tetragonal Ag4CuIn (space group P4/mmm), Mg_Ag (13-fold site), substituted fraction x = 1/16 by GGA-PBEsol (remark: doubtful) -> density of states within about 0.4 eV of the Fermi level 0.314 states/eV per atom
cubic Rb3RhH6(110) slab (space group Fm-3m), film thickness 9.1 Å by GGA-PBEsol -> electron affinity 1.83 eV